Cr$_5$B$_3$ (I4/mcm, No. 140) was studied in LAK (remark: in its own antiferromagnetic order), where its net magnetic moment equals 0.00 μB per atom.